wurtzite gallium nitride (P63mc), Ge–Li complex (Ge_Ga–Li_Ga), charge 0, spin 1/2, about Cs symmetry, nucleus: Li with 3 N at 1.95 to 2.01 Å, part of the defect, 2.43 Å from the atom with the most spin / PBEsol on HSE06 geometries / ⁷Li isotropic hyperfine coupling constant -3.17 MHz / ⁷Li dipolar hyperfine coupling T (A∥ = a_iso + 2T) 1.64 MHz / ⁷Li quadrupole coupling constant (QCC) -0.31 MHz / net unpaired spin inside the atomic Voronoi polyhedron 0.018 electrons
monoclinic HfO2 (P21/c), Sr on Hf's site next to interstitial Li, charge 0, spin 1/2, about C1 symmetry, nucleus: Li with 4 O at 1.83 to 2.01 Å and 3 Hf at 2.57 to 2.76 Å, part of the defect, 2.79 Å from the atom with the most spin / r2SCAN on HSE06 geometries (remark: this charge is never the stable one) / ⁷Li isotropic hyperfine coupling constant -1.72 MHz / ⁷Li dipolar hyperfine coupling T (A∥ = a_iso + 2T) 1.58 MHz / ⁷Li quadrupole coupling constant (QCC) -0.25 MHz / net unpaired spin inside the atomic Voronoi polyhedron -0.004 electrons